First-principles data

AM05 predicts that ScCuAl2 (P4/mmm) (remark: without LO-TO splitting) has a top zone-centre optical mode of 366 cm^-1.

PET-OMAD-S (machine-learned potential) predicts that Co2GaAl (Fm-3m) (remark: without LO-TO splitting) has a top zone-centre optical mode of 335 cm^-1.

r2SCAN meta-GGA gives Ca2LaS3 (P-3m1) (remark: without LO-TO splitting) a top zone-centre optical mode of 303 cm^-1.

DFT (PBEsol) predicts that CaMgO₂ (#166) ((0001) in-plane biaxial strain of -2.4%) (remark: without LO-TO splitting) has a top zone-centre optical mode of 534 cm^-1.